DFT results

## TiTaN2 [I41/amd], interstitial Si, an ordered alloy
optB86b-vdW on r2SCAN geometries results
remark: not checked against measurements; it pushes an atom of N off its site
solution energy of Si relative to bulk Si: 8.26 eV

## AuAl2 [Fm-3m], Be on Au's site, rich limits set by the pure elements or spontaneous vacancies, ignoring other compounds
RPBE on r2SCAN geometries results
remark: not checked against measurements
solution energy of Be under Au-rich conditions, relative to bulk Be: 1.65 eV
solution energy of Be under Al-rich conditions, relative to bulk Be: 0.39 eV

## hexagonal MoC (molybdenum carbide) [#187], C-site Os
optB86b-vdW on r2SCAN geometries results
remark: not checked against measurements
solution energy of Os relative to bulk Os and diamond: 7.41 eV

## hexagonal MoP (molybdenum phosphide) [#187], Mo-site Fe
DFT-r2SCAN results
remark: not checked against measurements
heat of solution of iron (references: bulk Fe and bulk Mo): 1.41 eV

## NbB2 [P6/mmm], Cl trapped at a vacancy of B, Cl next to 1 B, including the vacancy's formation, Cl taken from Cl2 gas, removed B referred to the pure element
PBEsol on rescaled r2SCAN geometries results
remark: not checked against measurements; the real crystal is probably full of vacancies, unlike this ideal one
solution energy E_sol excluding zero-point energy: 7.99 eV
solution energy including r2SCAN zero-point energy: 8.03 eV

## orthorhombic IrSi (iridium silicide) [#62], Ir-site Re
RPBE on r2SCAN geometries results
remark: not checked against measurements
heat of solution of rhenium (references: bulk Re and bulk Ir): 1.40 eV

## tetragonal Ti2CN [#141], Cl at a vacancy trap on the C sublattice, Cl next to 6 Ti, 5 N and 7 C, one N atom on a site of C after leaving its own, vacancy formation included, Cl drawn from HCl with release of H2, removed C relative to elemental C
PBEsol on rescaled r2SCAN geometries results
remark: not checked against measurements
solution energy E_sol excluding zero-point energy: 2.38 eV
solution energy including r2SCAN zero-point energy: 2.40 eV

## orthorhombic Mo2C (molybdenum carbide) [#60], Cd in an interstitial position
RPBE on r2SCAN geometries results
remark: not checked against measurements
solution energy of Cd relative to bulk Cd: 7.67 eV

## trigonal Nb2N (niobium nitride) [#162], O at a vacancy trap on the Nb sublattice, relative to the vacancy-free host, O adjacent to 5 Nb and 2 N, H2O as O source and H2 as by-product, pure Nb as reservoir for the removed Nb
r2SCAN+rVV10 on rescaled r2SCAN geometries results
remark: not checked against measurements
solution energy E_sol excluding zero-point energy: 1.57 eV
solution energy including r2SCAN zero-point energy: 1.35 eV

## RhAl [Pm-3m], Pt on Rh's site, rich limits set by the pure elements or spontaneous vacancies, ignoring other compounds
PBEsol on r2SCAN geometries results
remark: not checked against measurements
solution energy of Pt under Rh-rich conditions, relative to bulk Pt: 0.50 eV
solution energy of Pt under Al-rich conditions, relative to bulk Pt: -1.43 eV

## iridium interstitial in amorphous Hf2Si2O5N2, charge q = +3, E_F − E_VBM = E_g/2, mean of the per-cell minimum-energy sites
DFT-r2SCAN results
remark: not checked against measurements; a learned potential made the glass
solution energy referenced to bulk Ir: 4.94 eV
solution energy relative to an isolated Ir atom: -2.16 eV

## interstitial Ag in Si-rich a-SiN:H (13 at.% H), in the 0 charge state, mean over the most stable site of each cell
r2SCAN+rVV10 on r2SCAN geometries results
remark: not checked against measurements; the glass is a bond-switching model; the guest binds to a flaw of the glass in some cells
solution energy referenced to bulk Ag: 1.82 eV
solution energy relative to an isolated Ag atom: -1.35 eV